Calculated properties

compound & space group & case & functional & result \\
\hline
Nb$_2$MoTe$_6$ & C2/m, monoclinic & nanosheet, layer count 2 & rev-vdW-DF2 & work function 4.94 eV \\
Cr$_4$SnS$_8$ (001) & F$\bar{4}$3m, cubic & 5.0 Å thick layer & HSE06 & ionization potential 5.93 eV \\
Pd$_2$Ag$_7$ & P$\bar{6}$2m, hexagonal & - & r2SCAN & density of states within about 0.4 eV of the Fermi level 0.290 states/eV per atom \\
MgZn$_2$O$_3$ & - & (10$\bar{1}$0) slab, roughly 10 Å in thickness, corresponding to a {211} face of the cubic parent & HSE06+D3(BJ) & calculated smallest direct gap 1.059 eV \\